Calculations on Sc on Ga's site next to a vacancy of N in wurtzite GaN in P63mc (charge +2, spin 1/2, about Cs symmetry, nucleus: Ga with 4 N at 1.92 to 1.98 Å, 6.35 Å from the atom with the most spin, mean of 2 alike) with DD-PBE0 on HSE06 geometries yield an e²qQ/h for ⁶⁹Ga of 13.3 MHz and a Voronoi spin population of the atom of 0.003 electrons.